Calculated properties

tetragonal ordered Ge0.75Sn0.25Te in I-42m (on the lattice of Cd3SnTe4) was studied in DFT (PBEsol), where its lowest q = 0 optical phonon frequency ν_opt (minus sign if imaginary) equals -48.88 cm-1.

orthorhombic ZrPt in Pmma was studied in DFT (r2SCAN), where its mass density equals 13.06 g/cm³, its mean distance to the closest neighbouring atom equals 2.867 angstrom, its cell parameter a equals 4.826 angstrom, its b-axis lattice constant equals 2.930 angstrom, its length of lattice vector c equals 5.148 angstrom and its average Zr-site bond length (12 nearest neighbors) equals 2.973 angstrom.